Calculated properties

Crystal	Symmetry	System	Functional	Remark	b(¹⁸³W) (hyperfine tensor with A∥ = a + 2b) [MHz]
wurtzite aluminium nitride	-	tungsten incorporated on the aluminum sublattice (WAl), charge +1, spin 1, about C3v symmetry, nucleus: W with 5 N at 1.97 to 2.72 Å, part of the defect and with the most spin	r2SCAN on HSE06 geometries	transition-metal guests' couplings missed their lab check; the orbital term is left out, and may be large; the isotropic part lacks core polarization; in a test radical the isotropic part was over 25% off the all-electron value	9.22
baddeleyite-type hafnium dioxide	-	tungsten incorporated on the hafnium sublattice paired with an oxygen-site vacancy (WHf–VO), charge +1, spin 1/2, on the O site with 4 Hf at a mean 2.20 Å, about C1 symmetry, nucleus: W with 6 O at 1.94 to 2.21 Å, part of the defect and with the most spin	DD-PBE0 on HSE06 geometries	transition-metal guests' couplings missed their lab check; the orbital term is left out, and may be large; the isotropic part lacks core polarization	-32.0
HfZrO4	Pc	W on Hf's site next to interstitial H, polar orthorhombic phase, Hf and Zr in alternate (001) planes, charge -1, spin 1, about C1 symmetry, nucleus: W with 1 H at 1.70 Å and 6 O at 2.05 to 2.20 Å, part of the defect and with the most spin	HSE06	transition-metal guests' couplings missed their lab check; the orbital term is left out, and may be large; the isotropic part lacks core polarization; in a test radical the isotropic part was over 25% off the all-electron value	12.4